Calculated properties

| Formula | Symmetry | System | Method | Remark | ΔE_f [eV] |
|---|---|---|---|---|---|
| Ca2RhAl3 | P63/mmc | neutral Ca vacancy, 36-atom cell, from the pure elements | r²SCAN-L | doubtful: it includes the strain energy of another functional's geometry | 2.09 |
| Al3Pt4Ca2Si | P-4m2 | neutral calcium-site vacancy, relative to the pure elements, supercell of 30 atoms | DFT-HSE06 | doubtful: it includes the strain energy of another functional's geometry | 3.29 |